compound; case; functional; remark; result
amorphous InGaZnO4; reaction Zn-O + HBr → Zn-Br + H-O of one molecule with one Zn-O bond, at one 2.05 Å bond picked for a low transition state, with the attacked Zn bonded to 4 O, and the leaving O to 2 Ga and 2 Zn at angles of 99°, 113° and 126° to the bond, in the product; r2SCAN+rVV10; "a learned potential made the glass; other bonds change too; the molecule falls apart with no barrier"; "Zn–O distance for the scissile bond (attacked to departing atom) 3.02 angstrom; distance between the attacked Zn and the Br of the molecule 2.38 angstrom; distance between the Br of the molecule and the transferred H 2.25 angstrom; d(O_leaving–H_transferred) 0.98 angstrom"
amorphous ZnSnO3; reaction Zn-O + H2 → Zn-H + H-O of one molecule with one Zn-O bond, at one 1.99 Å bond picked as typical, with the attacked Zn bonded to 4 O, and the leaving O to 4 Zn at angles of 90°, 109° and 113° to the bond, in the product; r2SCAN+rVV10; "a learned potential made the glass; other bonds change too; reducing the cations instead may be far more favourable"; "Zn–O distance for the scissile bond (attacked to departing atom) 3.13 angstrom; internuclear distance r between the target zinc and the molecule's hydrogen atom that attacks it 1.64 angstrom; internuclear distance r between the attacking and transferred H atoms of the molecule 3.16 angstrom; d(O_leaving–H_transferred) 0.98 angstrom"